DFT results

## spinel CoFe2O4 (space group Fd-3m)
r²SCAN+U and HSE06 results
highest polar LO phonon frequency: 642 cm⁻¹

## BaCdAsF (space group P4/nmm, no. 129)
DFT-r2SCAN results
highest polar LO phonon frequency: 327 cm⁻¹

## YAl$_3$N$_4$ (space group Cm, no. 8)
DFT-r2SCAN results
highest polar LO phonon frequency: 837 cm⁻¹

## molybdenum trifluoride (space group Pm$\bar{3}$m, no. 221)
r²SCAN+U and HSE06 results
highest polar LO phonon frequency: 652 cm⁻¹

## Sr(OH)Cl (space group P63mc)
DFT-r2SCAN results
highest polar LO phonon frequency: 3768 cm⁻¹

## glaserite tripotassium sodium disulfate
DFT-r2SCAN results
highest polar LO phonon frequency: 1245 cm⁻¹

## Ba$_2$FeO$_3$F (space group P4/nmm, no. 129)
r²SCAN+U and HSE06 results
highest polar LO phonon frequency: 615 cm⁻¹

## HfZrON$_2$ (space group I4mm, no. 107)
DFT-r2SCAN results
highest polar LO phonon frequency: 943 cm⁻¹

## MgHgZn$_2$Se$_4$ (space group I$\bar{4}$2m, no. 121)
r²SCAN and r²SCAN+rVV10 results
highest polar LO phonon frequency: 329 cm⁻¹

## Ba6TeSe2S3 (space group C2/m)
r²SCAN and r²SCAN+rVV10 results
highest polar LO phonon frequency: 235 cm⁻¹

## Ba$_2$NBr (space group R$\bar{3}$m, no. 166)
r²SCAN and r²SCAN+rVV10 results
highest polar LO phonon frequency: 411 cm⁻¹

## SrLa$_2$Ta$_2$N$_6$ (space group I4/mmm, no. 139)
DFT-r2SCAN results
highest polar LO phonon frequency: 844 cm⁻¹

## cesium bromodiiodide (space group Pnma, no. 62)
r²SCAN and r²SCAN+rVV10 results
highest polar LO phonon frequency: 178 cm⁻¹

## RbPb$_2$Br$_5$ (space group I4/mcm, no. 140)
r²SCAN and r²SCAN+rVV10 results
highest polar LO phonon frequency: 153 cm⁻¹

## CoAuS2 (space group R-3m)
DFT-r2SCAN results
highest polar LO phonon frequency: 430 cm⁻¹

## CaFeV(P$_2$O$_7$)$_2$ (space group P1, no. 1)
r²SCAN+U and HSE06 results
highest polar LO phonon frequency: 1283 cm⁻¹